Computed values

| formula | space group | functional | result |
|---|---|---|---|
| Sr₂Pd₄AuBi₃ | P4̄m2 | r²SCAN+rVV10 | principal EFG component Vzz at the Au site 12.3 ×10²¹ V/m²; Au quadrupolar asymmetry parameter ηQ 0.00 |
| TaAuZn | P4/nmm | DFT (r2SCAN) | principal EFG component Vzz at the Au site -0.77 ×10²¹ V/m²; Au quadrupolar asymmetry parameter ηQ 0.00 |
| Sr₂RhIrSi₂ | P4̄m2 | r²SCAN+rVV10 | principal EFG component Vzz at the Rh site 1.44 ×10²¹ V/m² |
| Mg₄Ag₃Au | R3̄m | DFT (r2SCAN) | principal EFG component Vzz at the Au site 0.72 ×10²¹ V/m²; Au quadrupolar asymmetry parameter ηQ 0.00; Au quadrupolar coupling constant CQ (absolute value) 9.52 MHz; max. NQR freq. (Au) 4.76 MHz |
| FeNi4Ir2 | C2/m | DFT (r2SCAN) | principal EFG component Vzz at the Ir site -3.46 ×10²¹ V/m²; Ir quadrupolar asymmetry parameter ηQ 0.95; Ir quadrupolar coupling constant CQ (absolute value) 68.3 MHz; max. NQR freq. (Ir) 38.9 MHz |
| Ta₃Pd₇Au₂ | I4/mmm | DFT (r2SCAN) | principal EFG component Vzz at the Au site -5.20 ×10²¹ V/m²; Au quadrupolar asymmetry parameter ηQ 0.00; Au quadrupolar coupling constant CQ (absolute value) 68.7 MHz; max. NQR freq. (Au) 34.4 MHz |
| BaAuSn₂ | Cmcm | DFT (r2SCAN) | principal EFG component Vzz at the Au site -7.85 ×10²¹ V/m²; Au quadrupolar asymmetry parameter ηQ 0.81 |
| Y₂FeIrAl₄ | Amm2 | DFT (r2SCAN) | principal EFG component Vzz at the Ir site 5.49 ×10²¹ V/m²; Ir quadrupolar asymmetry parameter ηQ 0.49; Ir quadrupolar coupling constant CQ (absolute value) 108 MHz; max. NQR freq. (Ir) 56.3 MHz |
| BaSrAu₂Bi₂ | P3̄m1 | r²SCAN+rVV10 | principal EFG component Vzz at the Au site 31.7 ×10²¹ V/m²; Au quadrupolar asymmetry parameter ηQ 0.00; Au quadrupolar coupling constant CQ (absolute value) 419 MHz; max. NQR freq. (Au) 209 MHz |
| Hg₂TeSe | P4̄m2 | r²SCAN+rVV10 | principal EFG component Vzz at the Hg site 0.81 ×10²¹ V/m²; Hg quadrupolar asymmetry parameter ηQ 0.83; Hg quadrupolar coupling constant CQ (absolute value) 7.62 MHz; max. NQR freq. (Hg) 4.22 MHz |
| VIr₄Ga₃ | I4/mmm | DFT (r2SCAN) | principal EFG component Vzz at the Ir site 14.3 ×10²¹ V/m²; Ir quadrupolar asymmetry parameter ηQ 0.56 |
| Mg₃Pt₂Si₂ | Pbcm | DFT (r2SCAN) | principal EFG component Vzz at the Pt site 21.1 ×10²¹ V/m²; Pt quadrupolar asymmetry parameter ηQ 0.34 |
| Pt₃In₂Bi | Cmcm | DFT (r2SCAN) | principal EFG component Vzz at the Bi site -3.46 ×10²¹ V/m² |
| AuAlTe | C2/m | r²SCAN+rVV10 | principal EFG component Vzz at the Au site 42.3 ×10²¹ V/m²; Au quadrupolar asymmetry parameter ηQ 0.10; Au quadrupolar coupling constant CQ (absolute value) 559 MHz; max. NQR freq. (Au) 280 MHz |
| Y₂RuAu | P4/mmm | DFT (r2SCAN) | principal EFG component Vzz at the Au site 6.46 ×10²¹ V/m²; Au quadrupolar asymmetry parameter ηQ 0.00; Au quadrupolar coupling constant CQ (absolute value) 85.5 MHz; max. NQR freq. (Au) 42.7 MHz |
| Yb₂MnSe₄ | Fd3̄m | r²SCAN+rVV10 | principal EFG component Vzz at the Mn site -0.01 ×10²¹ V/m²; principal EFG component Vzz at the Se site 7.49 ×10²¹ V/m²; Se quadrupolar asymmetry parameter ηQ 0.00 |
| Nb₂V₃Pt | P6₃/mmc | DFT (r2SCAN) | principal EFG component Vzz at the Pt site -5.45 ×10²¹ V/m²; Pt quadrupolar asymmetry parameter ηQ 0.00 |
| HfRh₂Ir | P4/mmm | DFT (r2SCAN) | principal EFG component Vzz at the Ir site -7.70 ×10²¹ V/m²; Ir quadrupolar asymmetry parameter ηQ 0.00; Ir quadrupolar coupling constant CQ (absolute value) 152 MHz; max. NQR freq. (Ir) 75.9 MHz |
| Ca3Au2Zn | P4/mmm | DFT (r2SCAN) | principal EFG component Vzz at the Au site -5.21 ×10²¹ V/m²; Au quadrupolar asymmetry parameter ηQ 0.00; Au quadrupolar coupling constant CQ (absolute value) 68.9 MHz; max. NQR freq. (Au) 34.5 MHz |
| BaIr₂P₂ | C2/c | DFT (r2SCAN) | principal EFG component Vzz at the Ir site 17.2 ×10²¹ V/m²; Ir quadrupolar asymmetry parameter ηQ 0.82 |
| Ba₂Pt₂Sb | C2/c | r²SCAN+rVV10 | principal EFG component Vzz at the Pt site 37.6 ×10²¹ V/m²; Pt quadrupolar asymmetry parameter ηQ 0.48 |
| Mg2PtAu | P4/mmm | DFT (r2SCAN) | principal EFG component Vzz at the Pt site 10.2 ×10²¹ V/m²; Pt quadrupolar asymmetry parameter ηQ 0.12 |
| Y₄PtAg₃ | P4/mmm | DFT (r2SCAN) | principal EFG component Vzz at the Pt site -3.61 ×10²¹ V/m²; Pt quadrupolar asymmetry parameter ηQ 0.00 |
| HfRhIrAl | I4̄m2 | DFT (r2SCAN) | principal EFG component Vzz at the Ir site 7.04 ×10²¹ V/m²; Ir quadrupolar asymmetry parameter ηQ 0.00; Ir quadrupolar coupling constant CQ (absolute value) 139 MHz; max. NQR freq. (Ir) 69.4 MHz |